DFT-HSE06 gives C on O's site next to C on O's site in alpha-Al2O3 [R-3c] (charge 0, spin 1, about C1 symmetry, nucleus: Al with 5 O at 1.87 to 2.02 Å and 1 C at 1.97 Å, 2.78 Å from the atom with the most spin) (remark: the isotropic part lacks core polarization) an isotropic component of the aluminum-27 hyperfine interaction of 91.3 MHz and an axial part b of the aluminum-27 hyperfine interaction (A∥ = A_iso + 2b) of 5.74 MHz.
LAK with a full core hole on r2SCAN geometries predicts that an O atom (neighbours Ga at 1.81 Å (which has 4 O), Zn at 1.90 Å (4 O), Zn at 2.00 Å (3 O); 3.02 Å from the defect) at an O vacancy (charge 0; the missing O was bonded to 2 In, 1 Ga and 1 Zn; nearest metals Zn at 1.4 Å, In at 1.8 Å, In at 2.3 Å, Ga at 2.7 Å and Ga at 3.8 Å) in amorphous indium gallium zinc oxide with an atomic ratio of In:Ga:Zn = 2:3:1 (broadened by 1 eV, energy scale aligned to the experimental peak of ZnO) (remark: not checked against measurements; a learned potential made the glass) has an O K-edge absorption cross section at the 1st of 3 peaks of 1.23 Mb, a peak absorption cross section at the oxygen K edge (2nd peak out of 3) of 0.43 Mb and a σ_peak (O K-edge XAS, peak 3 of 3) of 0.45 Mb.
DFT-HSE06 gives an O atom (bonded to 2 Si at 1.62 to 1.63 Å with an angle of 168°; 2.2 Å from the defect's centre; 3.1 Å into the amorphous SiO2 from the interface) at an O vacancy (charge 0; 1.0 Å into the amorphous SiO2 from the interface) in a stack of SiO2 on (111) silicon (remark: one small model of the interface) a q_O (IAO, ground state) of -0.91 e.
DFT-HSE06 gives a regular Si-Si bond with added S near the interface of Si4O5N2 on Si(001) (1.0 Å into the Si from interface 1) (remark: one site in one model) a spin-only total magnetic moment of the supercell, charge state 0 of 0.00 μ_B, a nearest-neighbour distance of the S atom (S–Si), q = 0 of 2.110 Å and a net atomic charge on the S atom from IAO population analysis, charge state 0 of -0.40 e.
DFT-PBEsol predicts that the band of the Si-N stretch of NH2 bonded to Si (mixed with the motion of the slab's own bonds; 3 modes per cell) at the reacting site after the step N-H* + Hf(MeCp)2Me(OMe) → N-Hf(MeCp)2(OMe)* + CH4 on β-phase Si3N4 (0001) surface with areal densities of 6.0 NH2/nm² and 6.0 NH/nm² (1.5 nm² surface cell) (remark: not checked against measurements; the product may have lower forms) has an absolute IR intensity A per cell (E-field perpendicular to the surface) of 4.7 km/mol.
DFT-r2SCAN predicts that a Zn atom (neighbours O at 1.90, 2.01 and 2.17 Å; H at 1.63 Å; nearest metal Zn at 2.62 Å; 1.63 Å from the defect) at an O vacancy holding two H (charge 0; as two H on metals; the missing O was bonded to 1 Ga and 3 Zn; nearest metals Ga at 1.6 Å, Zn at 2.1 Å, Zn at 2.2 Å, Zn at 3.0 Å and Zn at 3.5 Å) in amorphous Ga-Zn mixed oxide with a molar Ga-to-Zn ratio of 1:5 (remark: such values missed their lab check; a learned potential made the glass; includes a lasting rearrangement of the glass) has a C_Q (e²qQ/h) of ⁶⁷Zn of 38.9 MHz and an asymmetry ηQ of the quadrupole coupling tensor of 0.72.
harmonic transition-state theory on r2SCAN+rVV10//rev-vdW-DF2 gives the loss of one O atom from adsorbed PFO to the Co(0001) surface, leaving PF* and O* (remark: the same calculation in rev-vdW-DF2 missed its lab check on barriers) a log10(kf/s⁻¹) at 200 °C of 4.5, a log10(kf/s⁻¹) at 300 °C of 5.9, a log10(kf/s⁻¹) at 400 °C of 6.9 and a log10 of the reverse rate coefficient in s⁻¹ per surface site at 300 °C, for unit coverages of the reacting species of 5.7.
HSE06 on r2SCAN+rVV10 geometries predicts that an unsupported (110) nanosheet comprising 6 cationic layers of t-Hf0.5Zr0.5O2 (P42/nmc) (hkl relative to a 3.6 Å × 3.6 Å × 5.2 Å cell, alternating Hf and Zr cation planes, each surface covered with 1 HCl per 26 Å² cell) (remark: not checked against measurements; the bare film is only metastable; it may have no barrier to the lower form; only metastable) has an adsorption energy per HCl relative to the bare film (negative if favorable) of -1.618 eV.